DFT results

[DFT (r2SCAN)] hexagonal molybdenum disilicide, +5.4% shear strain between [1-100] and [0001]: average nearest-neighbor distance = 2.522 Å, shortest bond length from Si to its first coordination sphere = 2.513 Å, maximum first-shell Si–neighbour separation r_max = 2.695 Å
[DFT-PBEsol] SrSF6 (C2, no. 5) (remark: doubtful): average nearest-neighbor distance = 1.923 Å, cell length a = 6.392 Å, unit-cell edge length b = 6.374 Å, c-axis lattice parameter = 6.282 Å, conventional unit-cell parameter β = 112.8 degrees
[HSE06+D3] Bi2OS2 (P4/nmm, no. 129), +2.25% shear strain between [001] and [100]: average nearest-neighbor distance = 2.473 Å, shortest bond length from O to its first coordination sphere = 2.321 Å, maximum first-shell O–neighbour separation r_max = 2.333 Å
[r2SCAN+rVV10] tin selenide (P3m1, no. 156), on the lattice of GeSe: average nearest-neighbor distance = 2.683 Å, mean distance between the tin site and the 3 closest atoms = 2.683 Å
[DFT (r2SCAN)] ZnPtHfMg (F-43m, no. 216), +1.5% biaxial strain in the (001) plane, other dimensions held: average nearest-neighbor distance = 2.827 Å, shortest bond length from Hf to its first coordination sphere = 2.827 Å, maximum first-shell Hf–neighbour separation r_max = 2.827 Å
[DFT (r2SCAN)] PbMg2SiSb4 (I-4, no. 82), +1.6% biaxial strain in the (001) plane, other dimensions held: average nearest-neighbor distance = 2.714 Å, shortest bond length from Si to its first coordination sphere = 2.607 Å, maximum first-shell Si–neighbour separation r_max = 2.607 Å
[DFT (r2SCAN)] Pd5TiSi4 (P4/mmm, no. 123), on the lattice of TiRu5Si4: average nearest-neighbor distance = 2.501 Å, d_avg (Pd site to first-shell neighbours) = 2.702 Å
[DFT (r2SCAN)] L12 FePt3 (Pm-3m), +3% uniaxial strain along [110], other dimensions held (remark: not the ground state): average nearest-neighbor distance = 2.750 Å, shortest bond length from Fe to its first coordination sphere = 2.750 Å, maximum first-shell Fe–neighbour separation r_max = 2.833 Å
[DFT (r2SCAN)] Cs2ScAlTe4 (C2), +3% biaxial strain in the (001) plane, other dimensions held: average nearest-neighbor distance = 3.016 Å, shortest bond length from Te to its first coordination sphere = 2.643 Å, maximum first-shell Te–neighbour separation r_max = 2.781 Å
[DFT (r2SCAN)] Cd3MgSeTe3 (Pm, no. 6), on the lattice of MgCd3STe3: average nearest-neighbor distance = 2.700 Å, mean distance between the selenium site and the 4 closest atoms = 2.656 Å
[DFT (r2SCAN)] zinc-blende ZnO, +2.25% shear strain between [001] and [110]: average nearest-neighbor distance = 1.976 Å, shortest bond length from Zn to its first coordination sphere = 1.976 Å, maximum first-shell Zn–neighbour separation r_max = 1.977 Å
[hybrid DFT (HSE06)] ZnS (P3m1), -1.5% biaxial strain in the (10-10) plane, other dimensions held: average nearest-neighbor distance = 2.324 Å, shortest bond length from S to its first coordination sphere = 2.323 Å, maximum first-shell S–neighbour separation r_max = 2.330 Å
[DFT (r2SCAN)] Ba2SrCl6 (P-62m), +4.5% shear strain between [1-100] and [0001]: average nearest-neighbor distance = 3.089 Å, shortest bond length from Sr to its first coordination sphere = 2.960 Å, maximum first-shell Sr–neighbour separation r_max = 3.271 Å
[DFT (r2SCAN)] silica (P6322, no. 182), +3.38% shear strain between [11-20] and [1-100]: average nearest-neighbor distance = 1.610 Å, shortest bond length from O to its first coordination sphere = 1.608 Å, maximum first-shell O–neighbour separation r_max = 1.615 Å
[DFT-PBEsol] VC (Cmcm), on the lattice of VB: average nearest-neighbor distance = 2.032 Å, mean distance between the carbon site and the 2 closest atoms = 2.074 Å
[DFT (r2SCAN)] AlB4N3P2 (R3m, no. 160), -3% biaxial strain in the (0001) plane, other dimensions held: average nearest-neighbor distance = 1.692 Å, shortest bond length from B to its first coordination sphere = 1.537 Å, maximum first-shell B–neighbour separation r_max = 1.945 Å
[r2SCAN+D3(BJ)] CdI2-type hafnium diselenide, +1% uniaxial strain along [0001], other dimensions held: average nearest-neighbor distance = 2.663 Å, shortest bond length from Hf to its first coordination sphere = 2.663 Å, maximum first-shell Hf–neighbour separation r_max = 2.663 Å
[DFT (r2SCAN)] SnSi5 (P2/m, no. 10), on the lattice of GeSi5: average nearest-neighbor distance = 2.333 Å, mean distance between the tin site and the 4 closest atoms = 2.536 Å
[hybrid DFT (HSE06)] GaInPSb (P3m1, no. 156), +2.25% shear strain between [0001] and [1-100]: average nearest-neighbor distance = 2.491 Å, shortest bond length from In to its first coordination sphere = 2.583 Å, maximum first-shell In–neighbour separation r_max = 2.832 Å
[DFT (r2SCAN)] Pb5Ge2Si3 (R3m), on the lattice of Sn5Ge2Si3: average nearest-neighbor distance = 2.564 Å, mean distance between the lead site and the 4 closest atoms = 2.749 Å
[DFT (r2SCAN)] Ir2TaTi (Pm, no. 6), on the lattice of ZrTaIr2: average nearest-neighbor distance = 2.650 Å, mean distance between the titanium site and the 9 closest atoms = 2.836 Å
[DFT-PBEsol] Pd3Ba2 (Immm, no. 71), on the lattice of Sr2Pd3: average nearest-neighbor distance = 2.833 Å, mean distance between the barium site and the 15 closest atoms = 3.393 Å
[DFT (r2SCAN)] GaAl3Fe2 (C2, no. 5), +1% biaxial strain in the (001) plane, other dimensions held: average nearest-neighbor distance = 2.489 Å, shortest bond length from Ga to its first coordination sphere = 2.500 Å, maximum first-shell Ga–neighbour separation r_max = 2.718 Å
[DFT (r2SCAN)] RbClF2 (R-3m, no. 166), on the lattice of CsClF2: average nearest-neighbor distance = 2.162 Å, mean distance between the rubidium site and the 6 closest atoms = 3.016 Å